Simulation summary

wurtzite ZnO with In on 12.5% of the cation sites and compensating vacancies on 6.25% of the cation sites, stress-free, one quasi-random Zn39In6O48 cell, uniform polarization reversal through the layered hexagonal structure by DFT-LDA (remark: the same calculation in r2SCAN+rVV10 missed its lab check; real films switch at far lower fields) -> intrinsic coercive field for forward switching, from the steepest slope of the energy path 12.1 MV/cm, theoretical intrinsic coercivity from the steepest slope of the polarization-reversal path, backward 8.4 MV/cm
interstitial O near the interface of amorphous SiO2 on amorphous InGaZnO4 (model 2), 0.4 Å into the amorphous SiO2 from interface 2, bonded to 2 O at charge +2, bonded to 1 Si + 2 Zn at charge -2 by r2SCAN meta-GGA (remark: one site in one model; includes a wider rearrangement of the stack; the defect moves or rebonds away from this site; not converged with the cell's size; the same calculation in HSE06 missed its lab check) -> U_eff = E(q+1) + E(q−1) − 2E(q) at q = -1 0.49 eV
abstraction BCl$_3$(g) + GeH$_3$(g) → BCl$_2$(g) + GeH$_3$Cl(g) by CCSD(T)//ωB97X-D3(BJ) -> ΔH$_{rxn}$ at 298 K 85.4 kJ mol⁻¹
amorphous SiO$_2$ with a surface F coverage of 4.1 nm⁻², etch step (*O)3SiF + HF(g) + NH3(g) → (*O)2SiF2 + *OH + NH3(g) (HF breaking the Si-O back bond, with NH3 as the proton's relay), central Si with r(Si–F) = 1.56 Å and r(Si–O) = 1.61, 1.62, 1.64 Å before reaction, scissile bond 1.64 Å, A$_{cell}$ = 1.45 nm² by transition-state theory on rev-vdW-DF2//r²SCAN+rVV10 (remark: r2SCAN+rVV10 missed its lab check on barriers; one patch of a glass that a learned potential made; one site of one small amorphous model; the surface is metastable, as it has a lower form) -> log10 k (k in s⁻¹, reaction from the adsorbed state, 25 °C) 6.2, log10 k (k in s⁻¹, reaction from the adsorbed state, 250 °C) 9.2, log10 k (k in s⁻¹, reaction from the adsorbed state, 600 °C) 10.8
the gas-phase abstraction Si(CH3)4 + O → Si(CH2)(CH3)3 + OH by transition-state theory with Eckart tunneling on ωB97M-V//ωB97X-D3(BJ) -> log₁₀ of the second-order rate constant (cm³ molecule⁻¹ s⁻¹) in the infinite-pressure limit at 100 °C -13.2, log₁₀ of the second-order rate constant (cm³ molecule⁻¹ s⁻¹) in the infinite-pressure limit at 200 °C -12.8, log₁₀ of the second-order rate constant (cm³ molecule⁻¹ s⁻¹) in the infinite-pressure limit at 300 °C -12.5, log₁₀ of the second-order rate constant (cm³ molecule⁻¹ s⁻¹) in the infinite-pressure limit at 400 °C -12.2
gas-phase protolysis Ir(cod)Cp + HCl → Ir(cod)Cl + CpH, cod: 1,5-cyclooctadiene by r²SCAN-D4//ωB97X-D3(BJ) (remark: the same calculation in ωB97M-V missed its lab check on transition metals' reaction enthalpies) -> ΔH$_{rxn}$ at 298 K 88.5 kJ mol⁻¹
GaAlSb$_2$ (space group P-4m2), Te$_{\mathrm{Sb}}$ defect, ordered compound, μ$_i$ set to the pure elements by HSE06 hybrid DFT (remark: not checked against measurements) -> E$_{form}$ (E$_F$ at midgap) -0.08 eV, lowest-formation-energy charge state at midgap 1 e, charge-state +1 formation energy (E$_F$ at the VB maximum) -0.63 eV
Zr$_4$Al$_3$ (space group P6/mmm), antisite disorder, long-range atomic order 0.01, ordered limit 1, random limit 0 by r²SCAN on PBEsol geometries (remark: the lattice partly rebuilt itself on relaxing; a cell changed shape, which a film might not allow) -> estimated relative weight of Zr states in the Fermi-level PDOS 95 %, estimated relative weight of Al states in the Fermi-level PDOS 5 %
shorted metal/ferroelectric/metal capacitor with a tetragonal PbTiO$_3$ (001) film (space group P4mm) between a SrO-ended SrRuO$_3$(001) bottom contact and an Au(001) top contact, 17 cation planes terminated by TiO$_2$, cubic perovskite SrRuO$_3$ and fcc Au electrodes strained to the film, abrupt, single domain, P pointing away from the top electrode after spontaneous back-switching from the opposite direction by TASK on r²SCAN+rVV10 geometries (remark: not checked against measurements; the top electrode is strained by up to 5.7%; sensitive to the k-mesh; carriers spilled into the film in r2SCAN+rVV10, so barriers and fields reflect a pinned band edge, not the interface) -> electric field across the film thickness (negative when opposing the polarisation) -4.5 MV/cm
cubic diamond (C), Pd$_{\mathrm{C}}$ defect, charge 0, spin 1, about C3v symmetry, nucleus: C with 4 C at 1.52 to 1.55 Å, 3.93 Å from the atom with the most spin, mean of 6 alike by HSE06 hybrid DFT -> ¹³C isotropic hyperfine parameter a$_{iso}$ 18.0 MHz, anisotropic ¹³C HFC A$_{aniso}$ (A∥ = A$_{iso}$ + 2A_aniso) 1.91 MHz, Voronoi spin population of the atom 0.031 electrons, PAW-sphere s spin population of the atom 0.005 electrons, site-projected net spin of p character (PAW sphere) 0.018 electrons
greenockite (CdS), Pt$_{\mathrm{i}}$ defect by DD-RSH-CAM (remark: a lower state may be missing; spin-orbit coupling matters here, and is left out; less sure for a partly filled d or f shell; a charge may not be stable; this method missed its lab check) -> E(2+/1+) - E$_{VBM}$ 1.07 eV, E$_{CBM}$ - E(2+/1+) 1.74 eV, E(1+/0) - E$_{VBM}$ 1.19 eV, E$_{CBM}$ - E(1+/0) 1.62 eV
4H-SiC/SiO$_2$ heterostructure formed on the polar faces (model no. 4), regular C-C bond with added 2 F (charge -2; 0.2 Å into the amorphous SiO2 from the interface at the Si face (0001) of 4H-SiC; nearest its centre are H at 0.6 Å, C at 1.2 Å and F at 1.4 Å) in a stack by PBEsol on HSE06 geometries (remark: atoms' shifts narrowly missed their lab check; one small model of the interface; the passivant doesn't stay bonded at the defect) -> defect-induced initial-state C 1s CLS of a single atom at 1.2 Å from the centre of the defect -1.26 eV, defect-induced initial-state C 1s CLS of a single atom at 2.0 Å from the centre of the defect -0.96 eV, defect-induced initial-state C 1s CLS of a single atom at 2.1 Å from the centre of the defect -1.07 eV, defect-induced initial-state Si 2p CLS of a single atom at 2.6 Å from the centre of the defect -0.74 eV, defect-induced initial-state C 1s CLS of a single atom at 2.6 Å from the centre of the defect -1.03 eV, defect-induced initial-state Si 2p CLS of a single atom at 2.7 Å from the centre of the defect -0.73 eV
slab of Ge(110) whose top-layer atoms are each capped with one H, etch step (*Ge)(*GeH)2Ge• + C2F6(g) → (*Ge)(*GeH)2GeF + CF3(CF2)(g) (the dangling bond taking F from C2F6), 1.36 nm² surface cell by r²SCAN+rVV10 -> r(Ge–F) (newly formed bond, product) 1.78 Å
InSb (F-43m) with Ge replacing 6.25% of the Sb atoms (9.0×10²⁰ cm⁻³), periodic doping, neutral charge state, lattice vectors held at pristine r2SCAN+rVV10 values, SOC off by r2SCAN meta-GGA (remark: not checked against measurements) -> height of the valence-band maximum (VBM) above the Fermi energy 0.298 eV, CBM position above E$_F$ 0.350 eV
bimolecular gas-phase insertion step GeH$_2$ + NbF$_5$ → Nb(GeH$_2$F)F$_4$ by CCSD(T)//ωB97X-D3(BJ) (remark: the same calculation in ωB97M-V missed its lab check on transition metals' reaction enthalpies; the bond is only partly broken in the product) -> ΔH$_{rxn}$ at 298 K -88.0 kJ mol⁻¹
Mo–O bond cleavage in MoO$_2$(OH)-OMoO$_2$OH (a cluster model of MoO$_3$) by HF$_2$⁻ in aqueous solution, 4 additional explicit water molecules, 1 M etchant, pathway in which the metal first binds the incoming group by r²SCAN-D4/SMD//B3LYP-D4 (remark: this method missed its lab check; includes the metal's uptake of water; the metal may hold too few waters; forms with a further bridge, which can be much lower, were left out) -> ΔG$_{RC}$ relative to isolated reactants (T = 25 °C) -36.1 kJ mol⁻¹, ΔG‡(TS1) vs. separated reactants (Mo–F formation, 25 °C) -20.6 kJ mol⁻¹, Gibbs free energy of the first intermediate (bond intact, new non-water ligand on the metal) relative to the separated reactants at 25 °C -53.0 kJ mol⁻¹, ΔG‡ of TS2 (Mo–F bond making with H transfer, 25 °C) measured from the separated reactants -32.2 kJ mol⁻¹, G(INT2) − G(separated reactants) at 25 °C (bond intact, new non-aqua ligand on the metal) -55.4 kJ mol⁻¹, G$_{rel}$ of the 3rd TS (H transfer, T = 25 °C, zero at separated reactants) -51.7 kJ mol⁻¹